Simulation summary

We ran ωB97X-D3(BJ) on the activated complex in the gas-phase protolytic reaction HfCl4 + HN(CH3)2 → Hf(N(CH3)2)Cl3 + HCl (singlet-state reaction) and found that its magnitude of the imaginary frequency is 33 cm-1 and its total Hirshfeld charge on the first reactant's atoms is -0.07 e.
When the transition state of the gas-phase ligand exchange Ta(CH3)3I2 + Al(CH3)3 → Ta(CH3)4I + Al(CH3)2I (singlet path) is calculated with ωB97X-D3(BJ), the magnitude of the imaginary frequency is 37 cm-1 and the total Hirshfeld charge on the first reactant's atoms is 0.27 e.
We ran ωB97X-D3(BJ) on the activated complex in the gas-phase protolytic reaction Ti(CH3)Cl3 + (CH3)2NNH2 → Ti(CH3N(CH3)NH)(CH3)Cl2 + HCl (singlet-state reaction) and found that its magnitude of the imaginary frequency is 107 cm-1 and its total Hirshfeld charge on the first reactant's atoms is -0.43 e.
We ran ωB97X-D3(BJ) on the activated complex through which MoO2F2 and SiH2I2 exchange ligands in the gas phase to form MoO2FI and SiH2FI (singlet-state reaction) and found that its magnitude of the imaginary frequency is 121 cm-1 and its total Hirshfeld charge on the first reactant's atoms is -0.09 e.
We ran ωB97X-D3(BJ) on the gas-phase TS for protolytic formation of Si(OCH3)4 from Si(CH3)(OCH3)3 and CH3OH with release of CH4 (singlet-state reaction) and found that its magnitude of the imaginary frequency is 1247 cm-1, its Si-H distance (additional bond between the two reactants) is 1.84 Å, its Si-H Mayer bond order (additional bond between the two reactants) is 0.15 and its total Hirshfeld charge on the first reactant's atoms is -0.02 e.
We ran ωB97X-D3(BJ) on the activated complex in the gas-phase protolytic reaction RuF5 + (CH3)3CNH2 → Ru((CH3)3CNH)F4 + HF (on the doublet surface) (remark: spin-contaminated) and found that its magnitude of the imaginary frequency is 571 cm-1, its total Hirshfeld charge on the first reactant's atoms is -0.22 e and its net spin population on the first reactant's atoms is 1.03.
We ran ωB97X-D3(BJ) on the gas-phase oxidative-addition TS for Pt(CH3)2(CO)2 + SiH2Cl2 → PtH(SiHCl2)(CH3)2(CO)2 (singlet-state reaction) and found that its magnitude of the imaginary frequency is 163 cm-1 and its total Hirshfeld charge on the first reactant's atoms is 0.14 e.
We ran ωB97X-D3(BJ) on the gas-phase TS for protolytic formation of WF3I3 from WF4I2 and HI with release of HF (singlet-state reaction) and found that its magnitude of the imaginary frequency is 927 cm-1 and its total Hirshfeld charge on the first reactant's atoms is -0.18 e.
We ran ωB97X-D3(BJ) on the transition state of the gas-phase protolysis RuF5 + HN(CH3)2 → Ru(N(CH3)2)F4 + HF (quartet path) and found that its magnitude of the imaginary frequency is 516 cm-1, its total Hirshfeld charge on the first reactant's atoms is -0.19 e and its net spin population on the first reactant's atoms is 2.81.
When the gas-phase oxidative-addition TS for RuCl2(CO)2 + CH4 → RuH(CH3)Cl2(CO)2 (S = 0 pathway, step 1 of 2) is calculated with ωB97X-D3(BJ), the magnitude of the imaginary frequency is 66 cm-1 and the total Hirshfeld charge on the first reactant's atoms is 0.00 e.
We ran ωB97X-D3(BJ) on the transition state of the gas-phase ligand exchange Rh(hfac)(CO)2 + BH3 → RhH(CO)2 + BH2OC(CF3)(CHC(CF3)(O)) (singlet path, step 2 of 2; hfac: hexafluoroacetylacetonate) and found that its magnitude of the imaginary frequency is 249 cm-1, its Rh-B distance (additional bond between the two reactants) is 2.29 Å, its Rh-B Mayer bond order (additional bond between the two reactants) is 0.51 and its total Hirshfeld charge on the first reactant's atoms is 0.18 e.
When the transition state of the gas-phase abstraction Rh(EtCp)(cod) + OH → Rh(cyclo[C(CH2CH2)CHCHCHCH])(cod) + H2O (doublet path; cod: 1,5-cyclooctadiene) is calculated with ωB97X-D3(BJ), the magnitude of the imaginary frequency is 714 cm-1, the total Hirshfeld charge on the first reactant's atoms is 0.10 e and the net spin population on the first reactant's atoms is 0.36.
When the transition state of the gas-phase protolysis TaH3Cp2 + CH3SH → TaH2(CH3S)Cp2 + H2 (singlet-state reaction) is calculated with ωB97X-D3(BJ), the magnitude of the imaginary frequency is 339 cm-1, the Ta-H distance (additional bond between the two reactants) is 2.07 Å, the Ta-H Mayer bond order (additional bond between the two reactants) is 0.22 and the total Hirshfeld charge on the first reactant's atoms is 0.19 e.
When the transition state of the gas-phase ligand exchange Ni(CH2CHCH2)2 + SiH3N(CH3)2 → Ni(CH2CHCH2)(N(CH3)2) + SiH3CH2CHCH2 (S = 0 pathway, step 1 of 2) is calculated with ωB97X-D3(BJ), the magnitude of the imaginary frequency is 152 cm-1, the Ni-Si distance (additional bond between the two reactants) is 2.61 Å, the Ni-Si Mayer bond order (additional bond between the two reactants) is 0.16 and the total Hirshfeld charge on the first reactant's atoms is 0.19 e.
When the transition state of the gas-phase silylation MoO2I2 + Si2Cl6 → MoO2(SiCl3)I + SiCl3I (singlet path) is calculated with ωB97X-D3(BJ), the magnitude of the imaginary frequency is 125 cm-1, the Mo-Si distance (additional bond between the two reactants) is 3.12 Å, the Mo-Si Mayer bond order (additional bond between the two reactants) is 0.23, the Mo-Cl distance (additional bond between the two reactants) is 2.80 Å, the Mo-Cl Mayer bond order (additional bond between the two reactants) is 0.31 and the total Hirshfeld charge on the first reactant's atoms is 0.00 e.
When the gas-phase TS for protolytic formation of WOI4 from WOClI3 and HI with release of HCl (singlet-state reaction) is calculated with ωB97X-D3(BJ), the magnitude of the imaginary frequency is 410 cm-1 and the total Hirshfeld charge on the first reactant's atoms is -0.14 e.
We ran ωB97X-D3(BJ) on the transition state of the gas-phase ligand exchange Cu(dmap)2 + AlCl3 → Cu(dmap)Cl + Al(dmap)Cl2 (doublet path; dmap: 1-dimethylamino-2-propoxide) and found that its magnitude of the imaginary frequency is 58 cm-1, its N-Al distance (additional bond between the two reactants) is 2.40 Å, its N-Al Mayer bond order (additional bond between the two reactants) is 0.32, its total Hirshfeld charge on the first reactant's atoms is 0.36 e and its net spin population on the first reactant's atoms is 0.95.
We ran ωB97X-D3(BJ) on the transition state of the gas-phase ligand exchange ScCl3 + Si(CH3)3(N(CH3)2) → Sc(N(CH3)2)Cl2 + SiCl(CH3)3 (singlet-state reaction) and found that its magnitude of the imaginary frequency is 172 cm-1 and its total Hirshfeld charge on the first reactant's atoms is -0.11 e.
We ran ωB97X-D3(BJ) on the transition state of the gas-phase protolysis TaH3Cp2 + CH3C(O)OH → TaH3(CH3C(O)O)Cp + CpH (singlet-state reaction) and found that its magnitude of the imaginary frequency is 1476 cm-1 and its total Hirshfeld charge on the first reactant's atoms is -0.07 e.
We ran ωB97X-D3(BJ) on the transition state of the gas-phase oxygen transfer Ru(cymene) + N2O → RuO(cymene) + N2 (triplet path, step 1 of 2; cymene: p-cymene) and found that its magnitude of the imaginary frequency is 62 cm-1, its Ru-N distance (additional bond between the two reactants) is 2.04 Å, its Ru-N Mayer bond order (additional bond between the two reactants) is 0.57, its total Hirshfeld charge on the first reactant's atoms is 0.45 e and its net spin population on the first reactant's atoms is 1.12.
When the transition state of the gas-phase ligand exchange Ni(tmeda)Cl2 + SiH(CH3)3 → NiH(tmeda)Cl + SiCl(CH3)3 (triplet path; tmeda: tetramethylethylenediamine) is calculated with ωB97X-D3(BJ), the magnitude of the imaginary frequency is 105 cm-1, the Ni-Si distance (additional bond between the two reactants) is 2.81 Å, the Ni-Si Mayer bond order (additional bond between the two reactants) is 0.21, the total Hirshfeld charge on the first reactant's atoms is 0.09 e and the net spin population on the first reactant's atoms is 1.89.
When the TS‡ of the gas-phase silylation SiH4 + V(N(CH3)2)4 → HN(CH3)2 + V(N(CH3)2)3(SiH3) (on the doublet surface) is calculated with ωB97X-D3(BJ), the magnitude of the imaginary frequency is 545 cm-1, the total Hirshfeld charge on the first reactant's atoms is 0.41 e and the net spin population on the first reactant's atoms is 0.99.